Computed values

[r2SCAN+D3(BJ)-ATM] Na2Ge2O5 in C2/m (remark: doubtful: it includes the strain energy of another functional's geometry): formation enthalpy = -1.78 eV/atom
[GGA-PBEsol] W2PtPd3 in Pmm2: formation enthalpy = -0.20 eV/atom
[MS-PBEl] Mg2Co3As in R-3m: formation enthalpy = -0.25 eV/atom
[r2SCAN meta-GGA] Mg3Hf2ZrIr3Al3 in Imm2: formation enthalpy = -0.71 eV/atom
[DFT-LDA] Cd3MgSe3Te in P3m1: formation enthalpy = -0.61 eV/atom
[GGA-PBEsol] AlAsO4 in Cmcm: formation enthalpy = -1.95 eV/atom; vs lab value: AlAsO4 (P3121): formation enthalpy -1431.1 kJ/mol, or -2.4721 eV/atom (298.15 K)
[r2SCAN meta-GGA] InAl2NAs2 in P3m1: formation enthalpy = -0.37 eV/atom
[HSE06 hybrid DFT] Pb7Se6Te in R3m: formation enthalpy = -0.42 eV/atom
[OFR2] Ca2SnSe3 in P-3m1: formation enthalpy = -1.54 eV/atom
[HSE06 hybrid DFT] Pb2CdSnTe4 in P2/m: formation enthalpy = -0.39 eV/atom
[BEEF-vdW] ordered In0.5Al0.5Sn in P4/mmm: formation enthalpy = 0.11 eV/atom
[r2SCAN meta-GGA] Ir2NiCoAl4 in Cmmm: formation enthalpy = -0.81 eV/atom
[r2SCAN meta-GGA] RbNa2Sc3S6 in Cm: formation enthalpy = -1.98 eV/atom
[DFT-LDA] BaCaH2O2At2 in Cm: formation enthalpy = -2.00 eV/atom
[DFT-LDA] Zr8CuAgGa2 in P422 (remark: doubtful: it includes the strain energy of another functional's geometry): formation enthalpy = -0.28 eV/atom
[PET-OMat-S (machine-learned potential)] Rb2CrBr4 in I4/mmm: formation enthalpy = -1.42 eV/atom
[r2SCAN+rVV10] Sr2CuO2F in R-3m: formation enthalpy = -2.65 eV/atom
[PET-MAD-S 1.6 (machine-learned potential)] Rb2PbCd2Te4 in C2/m: formation enthalpy = -0.85 eV/atom
[optB86b-vdW] BaSe3 in Cmcm: formation enthalpy = -1.03 eV/atom
[GGA-PBEsol] TaMo in Cmme: formation enthalpy = -0.07 eV/atom
[AM05] Sc2RuNi in P4/mmm: formation enthalpy = -0.52 eV/atom
[optB88-vdW] CsCd4P2As in P4/mmm: formation enthalpy = -0.27 eV/atom
[r2SCAN meta-GGA] PtIrAl2 in I-4m2: formation enthalpy = -0.81 eV/atom
[r2SCAN meta-GGA] TiZrB2 in Amm2: formation enthalpy = -0.77 eV/atom
[PET-MAD-S 1.6 (machine-learned potential)] YWN3 in Pmc21: formation enthalpy = -1.23 eV/atom
[vdW-DF2] BaSr3Pt4Ni4 in Pmm2: formation enthalpy = -0.64 eV/atom
[r2SCAN meta-GGA] MgZrZn2 in Amm2: formation enthalpy = -0.18 eV/atom
[DFT-LDA] Ga7N3Sb3As in P1 (remark: doubtful: it includes the strain energy of another functional's geometry): formation enthalpy = -0.22 eV/atom
[HSE06 hybrid DFT] SrCa5Ga4As8 in C2: formation enthalpy = -0.96 eV/atom
[rVV10] SnMoS2Te2 in P-6m2: formation enthalpy = -0.22 eV/atom
[BEEF-vdW] BaSnZnSb2 in Cmc21: formation enthalpy = -0.46 eV/atom
[DFT-LDA] TaTi3Si4 in Pmm2 (remark: doubtful: it includes the strain energy of another functional's geometry): formation enthalpy = -0.51 eV/atom